Simulation summary

With HSE06, we obtain for a sheet of HfSnTe4 a calculated band-gap energy of 0.0 eV.